First-principles data

With PBEsol, we obtain for Ge2SnTeS3 [Cm] a volume per atom of 23.8 A^3/atom.

With OFR2, we obtain for gamma′-Pt3Al (-3.6% biaxial strain in the (001) plane) a volume per atom of 14.1 A^3/atom.

With r²SCAN+D4+SOC, we obtain for Hg4S2SeTe [Cm] a volume per atom of 28.4 A^3/atom.

With PET-OMAD-S (machine-learned potential), we obtain for NaYRuH6 [F-43m] (-1.6% biaxial strain in the (111) plane) a volume per atom of 9.1 A^3/atom.